## Lu2FeZnO6 (R-3)
PBEsol results
isotropic aggregate V_S: 2.348 km s⁻¹
elastic Debye temperature θ_D: 357.4 K

## CuSnSb2 (Cmmm, orthorhombic)
r2SCAN results
mean atomic volume: 24.2 Å3/atom

## Hg3SeTe2 (P3m1, trigonal)
r2SCAN results
remark: without LO-TO splitting
highest optical phonon frequency at Γ: 158 cm^-1

## cubic Laves phase ZrCr2
r2SCAN results
remark: without LO-TO splitting
highest optical phonon frequency at Γ: 330 cm^-1

## BeAg2TiS4 (I-42m)
r2SCAN results
harmonic mean of the directional hole effective masses: 2.967 m₀

## YAsV2O8 (I-4m2, tetragonal)
r2SCAN results
E_f: -2.48 eV/atom

## B3PAsSb (P3m1), -2.25% biaxial strain in the (0001) plane, other dimensions held
PBEsol results
strain energy E_s: 16.82 meV/atom
average in-plane normal stress (+ tensile, − compressive): -8.740 GPa

## AgIn3P2Se2 (P-4m2, tetragonal)
PET-OMAD-S (machine-learned potential) results
mean atomic volume: 26.3 Å3/atom

## Y2SnSe4 (C2/m)
PBEsol results
isotropic aggregate V_S: 2.029 km s⁻¹
elastic Debye temperature θ_D: 220.2 K

## Sc2AsPSe8 (C2)
rVV10 results
lowest optical phonon frequency at Γ (imaginary shown as negative): 37.94 cm^-1

## Pb5HgSe4Te2 (P-6m2, hexagonal)
LDA results
calculated energy gap: 0.00 eV

## Mg6AlSn (Amm2)
r2SCAN results
electrical resistivity at 300 K: 11.8 μΩ·cm

## Hf2ZnN (R-3m, rhombohedral), -1.2% biaxial strain in the (0001) plane
PBEsol results
density of electronic states g(E) within roughly 0.2 eV on either side of the Fermi level: 0.445 states/eV per atom
strain energy E_s: 4.160 meV/atom
average in-plane normal stress (+ tensile, − compressive): -3.455 GPa

## BaTiN2 (P4/nmm, tetragonal)
PBEsol results
mean atomic volume: 15.6 Å3/atom

## K2SnBrI3 (Immm, orthorhombic)
r2SCAN results
remark: without LO-TO splitting
highest optical phonon frequency at Γ: 106 cm^-1

## MgSc2Zr (P4/mmm, tetragonal)
PET-MAD-S 1.6 (machine-learned potential) results
bulk modulus K: 52 GPa